Simulation summary

An O atom (in CHO2; bonded to C, and to Hf of the surface; one of 2 alike) of reacted HCOOH (split into CHO2 (on Hf) and H (on O)) on amorphous HfO2 with 6.7 F atoms/nm² (coverage 0.84 per nm²) was studied in PBEsol ΔSCF on r2SCAN+rVV10 geometries (remark: not checked against measurements; one small patch, and a learned potential made the glass; the surface is metastable, as it has a lower form; other products may be lower), where its O 1s core-level shift (CLS) from the line of O bound to C in gas-phase HCOOH equals -1.46 eV.
Within HSE06 ΔSCF on r2SCAN geometries, an O atom (neighbours Ga at 1.84 Å (which has 4 O), Ga at 1.90 Å (4 O), Ga at 1.90 Å (5 O)) in amorphous Ga-Zn-O with Ga:Zn = 2:1 (defect-free, quenched sample 7) (remark: not checked against measurements; a learned potential made the glass) is found to have an O 1s core-level binding energy shift relative to the O average in the defect-free film of 0.38 eV.